harmonic transition-state theory on r2SCAN+rVV10//rev-vdW-DF2 gives cleavage of SiH3CH3* into SiH2CH3* and H* on CoSi(100) with Co/Si termination and 1.9 preadsorbed EtCp per nm² (A = 1.56 nm²) (remark: the same calculation in rev-vdW-DF2 missed its lab check on clean surfaces' barriers; it may split as it lands; the slab's lower magnetic state isn't used) a 200 °C forward rate constant, log10(k/s⁻¹) of 11.8, a 300 °C forward rate constant, log10(k/s⁻¹) of 12.0 and a 400 °C forward rate constant, log10(k/s⁻¹) of 12.1.